{"compound": "C1 Ga1 Ti1 V1", "space_group": "P-3m1, No. 164", "method": "r²SCAN", "heat of formation [eV/atom]": -0.7}
{"compound": "Ca1 F6 Li1 Nd1", "space_group": "P3, No. 143", "method": "r2SCAN0", "D_calc [g/cm^3]": 4.75, "energy above the convex hull of competing phases [meV per atom]": 39}
{"compound": "Au2 In1 Se5 Y1", "space_group": "P21/m, No. 11", "method": "r2SCAN+rVV10", "cell volume per atom [Å^3/atom]": 27}
{"compound": "K1 Na1 Te4 Ti2", "space_group": "P-3m1, No. 164", "method": "r²SCAN", "heat of formation [eV/atom]": -1.0}
{"compound": "C2 Fe2 Ga1 Ti1", "space_group": "P63/mmc, No. 194", "method": "r²SCAN", "D_calc [g/cm^3]": 6.66, "atomisation energy per atom [eV/atom]": 5.58, "DOS(E_F) [per eV per atom]": 0.324}
{"compound": "Ga3 Mg4 Mn3", "space_group": "Pmma, No. 51", "method": "r²SCAN", "magnetic moment per atom [μ_B/atom]": 0.0}
{"compound": "Cu1 Fe3 O6", "space_group": "Ia-3, No. 206", "system": "transition: Néel", "method": "HSE06 fit to orders", "Curie-Weiss temperature from HSE06 energy mapping [K]": -620}
{"compound": "S8 V6 Y1", "space_group": "P1, No. 1", "method": "r²SCAN", "largest atom-resolved magnetic moment [Bohr magnetons]": 1.71, "μ_0M [T]": 0.00, "absolute spin polarisation at the Fermi level [%]": 0.00}